Calculations on an In vacancy defect (Vac_In) in hexagonal GaInO3 with r2SCAN with HSE06 band edges yield a unpaired electrons (charge -2) of 1 and a unpaired electrons (charge -3) of 0.00.
With r²SCAN, we obtain for the (103) facet of Hg1212 (Hg1212) (top layer O, then O and Ba) a work function of 3.67 eV.
With r²SCAN, we obtain for a dilute solid solution of silicon in AlFe2B2 [Cmmm, orthorhombic] (remark: it replaces Al; with a chemical potential of -0.51 eV for the replaced atom) a heat of solution from its element of 0.35 eV.
Calculations on a (10-10)-oriented Zn2BaF6 surface [P-31m, trigonal] (top layer a half layer of BaF2, then Zn) with r²SCAN yield a filled surface states above valence top of 0.19 eV and a tensile surface stress averaged over directions of 0.0 N/m.
Calculations on a Cl dopant on a Se site (Cl_Se) in Na3SiSe4 [P21/c, monoclinic] (at (0.34, 0.23, 0.44), Wyckoff 4e, for the growth condition that minimizes the defect's E_f) with r2SCAN+rVV10 with HSE06 band edges (remark: further charges may be stable) yield a formation energy with Fermi level at valence band top (charge +1) of 0.13 eV.
Calculations on a H interstitial defect (H_i) in Sr3SbBO3 [P63/mmc, hexagonal] with r2SCAN with HSE06 band edges yield a unpaired electrons (charge +1) of 0.00, a unpaired electrons (charge 0) of 1 and a unpaired electrons (charge -1) of 0.00.
With r²SCAN, we obtain for a (11-20)-oriented Ba3RhC3N3 surface [P63/m, hexagonal] (top layer N (out of BaN), then Ba, CN, Ba (out of BaN) and BaCN) a tensile surface stress averaged over directions of 0.6 N/m.
With r2SCAN+rVV10 with HSE06 band edges, we obtain for F on Te's site in Cu2CdSnTeSe3 [Cm] (in the growth that favours it most) (remark: further charges may be stable) a formation energy with Fermi level at valence band top (charge +1) of 1.01 eV and a formation energy with Fermi level at valence band top (charge -1) of 1.97 eV.
Calculations on a random substitutional alloy of Ni0.2Mg0.8Au2F8 [P21/c, monoclinic] with r2SCAN+U yield a mean sizes of spin moments in atomic spheres (Ni) of 1.74 μB.
Calculations on the (10-10) surface of YAu2Ga [P63/mmc] (ending in YAu2 over YAu2) with r²SCAN yield a work function of 3.70 eV.
Calculations on V2TaMnO8 [Cmmm, orthorhombic] with r²SCAN yield a sizes of spin moments (with spin-orbit coupling, Mn) of 3.30 μB, a sizes of spin moments (with spin-orbit coupling, V) of 0.90 μB and a net spin moment (with spin-orbit coupling) of 6.00 μB per formula unit.
Calculations on N on As's site in Ba3Si2As4 [C2/c] (site 8f at 0.25 0.2 0.29) with r2SCAN+rVV10 with HSE06 band edges yield a unpaired electrons (charge +1) of 1 and a unpaired electrons (charge 0) of 0.00.
With r²SCAN, we obtain for a (102)-oriented CuSrTeF surface [P4/nmm, tetragonal] (top layer CuF, then Te, from the bulk band edges) an ionization potential of 3.81 eV.
Calculations on a random alloy of Ba3NbAsO8 [R-3m] with r²SCAN yield a volume of 16.6 Å³/atom.
Calculations on a (100)-oriented Sn2SiS4 surface [P21/c, monoclinic] (top layer Sn, then S, from the bulk band edges) with r2SCAN+rVV10 yield an electron affinity of 3.05 eV.
With r2SCAN with HSE06 band edges, we obtain for a Lu interstitial (Lu_i) in fergusonite lutetium orthoniobate [C2/c, monoclinic] a unpaired electrons (charge -3) of 0.00.